Calculated properties

We ran HSE on Ni on Ti's site in anatase TiO2 (I41/amd) (charge +1, spin 1/2, about Cs symmetry, nucleus: Ti with 6 O at 1.93 to 1.98 Å, 5.55 Å from the atom with the most spin) (remark: hardly checked against measurements for such a metal; a lower, rearranged state exists) and found that its isotropic HFCC of titanium-47 is 0.58 MHz and its axial component of the ⁴⁷Ti hyperfine tensor, (A∥ − a_iso)/2 is 0.11 MHz.